Task: estimate the PET-OMAD-S+D3(BJ) (machine-learned potential) result for β-gallium(II) sulfide.
Answer: frequency of the lowest Γ-point optical mode (negative values denote imaginary frequencies) 27.54 cm^-1

Task: estimate the rVV10 result for ordered GeS0.5Se0.5 (Amm2).
Answer: cell volume per atom 22.9 Å³/atom